With r2SCAN+rVV10, we obtain for AlMeCl2 adsorbed on Ru(0001), with a full layer of H in fcc hollows (molecular adsorbate, areal density 0.99 nm⁻²) a net Bader charge on the adsorbate of -0.01 e and a work function change on adsorption of 0.77 eV.
With rev-vdW-DF2, we obtain for CH₂C adspecies on the Si termination of NbSi₂(101̄2) a net Bader charge on the adsorbate of -1.45 e, a work function change on adsorption (one adsorbate per 1.53 nm²) of -0.18 eV and a highest harmonic wavenumber of the adsorbate of 3038 cm-1.
Calculations on Mo((CH3)3CN) adsorbed on Mo(321) with rev-vdW-DF2 yield a net Bader charge on the adsorbate of -0.66 e, a work function change on adsorption (one adsorbate per 1.11 nm²) of -0.56 eV and a highest harmonic wavenumber of the adsorbate of 3007 cm-1.
Calculations on octafluorocyclobutane adsorbed on Si0.5Ge0.5(100)-(2×1), with one H on each dimer atom (molecular adsorbate, areal density 0.82 nm⁻²) with r2SCAN+rVV10 (remark: one random arrangement of the alloy) yield a net Bader charge on the adsorbate of -0.06 e and a vacuum level shift on adsorption of 0.00 eV.
With r2SCAN+rVV10, we obtain for SiH2(NHtBu)2 adsorbed on bare NiSi(010), in the setting Pnma, whose b is the shortest axis (molecular adsorbate, areal density 0.44 nm⁻²) (remark: the thin slab distorts; the surface is metastable, as it has a lower form) a net Bader charge on the adsorbate of -0.14 e and a work function change on adsorption of -0.87 eV.
With rev-vdW-DF2, we obtain for Ti(N(CH3)2)2(NH2)Cl2 adsorbed on N/Ti-terminated TiN(100) a net Bader charge on the adsorbate of -1.07 e, a work function change on adsorption (one adsorbate per 1.34 nm²) of 1.12 eV and a highest harmonic wavenumber of the adsorbate of 3452 cm-1.
With r2SCAN+rVV10, we obtain for adsorbed Mo(CO)₆ on Si(111):CH₃ with every surface Si site bearing one CH₃ (molecular adsorbate, areal density 0.87 nm⁻²) a net Bader charge on the adsorbate of -0.02 e and a vacuum level shift on adsorption of -0.02 eV.
With rev-vdW-DF2, we obtain for NH2NH adsorbed on Rh(111) precovered with 1.3 acac per nm² (1.57 nm² cell, acac: acetylacetonate) a net Bader charge on the adsorbate of -0.11 e, a work function change on adsorption of -0.47 eV and a highest harmonic wavenumber of the adsorbate of 3350 cm-1.
With r2SCAN+rVV10, we obtain for HNEt2 adsorbed on α-cristobalite SiO2(101) with 2.4 OSiMe3 and 2.4 OH per nm² (molecular adsorbate, areal density 0.61 nm⁻²) (remark: distant slab atoms move, so it may depend on the cell's size; one of several forms of this termination) a net Bader charge on the adsorbate of 0.06 e and a vacuum level shift on adsorption of -0.33 eV.
Calculations on HBr on unpassivated, bare Cu(100) (molecular adsorbate, areal density 0.99 nm⁻²) with r2SCAN+rVV10 (remark: at best metastable, as a reacted form is lower in r2SCAN+rVV10) yield a net Bader charge on the adsorbate of -0.04 e and a work function change on adsorption of -0.47 eV.
Calculations on NH₃ on NH-precovered Ir(111) (7.8 NH/nm²) (surface cell area 1.03 nm²) with rev-vdW-DF2 yield a net Bader charge on the adsorbate of 0.14 e, a work function change on adsorption of -0.43 eV and a highest harmonic wavenumber of the adsorbate of 3422 cm-1.
Calculations on WF₆ adsorbate on a hydroxylated α-Al₂O₃(0001) surface with a bridging OH coverage of 15.3 per nm² (molecular adsorbate, areal density 0.73 nm⁻²) with r2SCAN+rVV10 (remark: a bond of the surface opens) yield a net Bader charge on the adsorbate of -0.35 e and a vacuum level shift on adsorption of 1.39 eV.
Calculations on H2Se adsorbed on β-Si3N4(0001) with 6.0 NH2 and 6.0 NH per nm² (coverage 0.67 per nm², intact) with r2SCAN+rVV10 (remark: at best metastable, as a reacted form is lower in r2SCAN+rVV10) yield a net Bader charge on the adsorbate of -0.03 e and a vacuum level shift on adsorption of 0.20 eV.
With r2SCAN+rVV10, we obtain for acetylacetone (enol) adsorbed on bare rutile TiO2(110) (coverage 0.87 per nm², intact) (remark: at best metastable, as a reacted form is lower in r2SCAN+rVV10) a net Bader charge on the adsorbate of 0.09 e and a vacuum level shift on adsorption of -1.40 eV.
Calculations on W(cyclo[CCHCHCHCH])Cp adsorbed on W(110) with rev-vdW-DF2 yield a net Bader charge on the adsorbate of -0.95 e, a work function change on adsorption (one adsorbate per 1.78 nm²) of -0.77 eV and a highest harmonic wavenumber of the adsorbate of 3155 cm-1.
With rev-vdW-DF2, we obtain for SiIN(CH₃)₂ adspecies on the Si termination of TaSi₂(101̄2) a net Bader charge on the adsorbate of -0.68 e, a work function change on adsorption (one adsorbate per 1.53 nm²) of -0.38 eV and a highest harmonic wavenumber of the adsorbate of 3034 cm-1.
Calculations on HF on unpassivated amorphous HfO₂ (molecular adsorbate, areal density 0.84 nm⁻²) with r2SCAN+rVV10 (remark: one small patch, and a learned potential made the glass; at best metastable, as a reacted form is lower in r2SCAN+rVV10) yield a net Bader charge on the adsorbate of -0.08 e and a vacuum level shift on adsorption of 0.05 eV.
Calculations on Al(CH₃)₂ on Al/Ni-terminated NiAl(110) with 8.5 preadsorbed CO per nm² (surface cell area 0.94 nm²) with rev-vdW-DF2 yield a net Bader charge on the adsorbate of 0.93 e, a work function change on adsorption of -0.58 eV and a highest harmonic wavenumber of the adsorbate of 3014 cm-1.
With rev-vdW-DF2, we obtain for CH₂CHCH on the Si-terminated (111) surface of C54-phase TiSi₂ a net Bader charge on the adsorbate of -1.36 e, a work function change on adsorption (one adsorbate per 1.36 nm²) of -0.30 eV and a highest harmonic wavenumber of the adsorbate of 3048 cm-1.
With rev-vdW-DF2, we obtain for Co(0001) with adsorbed CH₃CH₂C(O)CCHCHCH a net Bader charge on the adsorbate of -1.33 e, a work function change on adsorption (one adsorbate per 0.85 nm²) of -1.09 eV and a highest harmonic wavenumber of the adsorbate of 3037 cm-1.
With r2SCAN+rVV10, we obtain for HCl adsorbed on bare zinc-blende ZnS(110) (molecular adsorbate, areal density 0.82 nm⁻²) a net Bader charge on the adsorbate of -0.03 e and a vacuum level shift on adsorption of -0.04 eV.
With r2SCAN+rVV10, we obtain for adsorbed SiBr₄ on clean RuAl(110) (molecular adsorbate, areal density 1.00 nm⁻²) (remark: at best metastable, as a reacted form is lower in r2SCAN+rVV10) a net Bader charge on the adsorbate of -0.05 e and a work function change on adsorption of -0.74 eV.